DFT results

At the HSE06 hybrid DFT level, the point defect Pt_Mo (10-fold site) in Al4Mo [Cm, No. 8] (1 of 6 replaced) shows a substitution energy of -0.93 eV.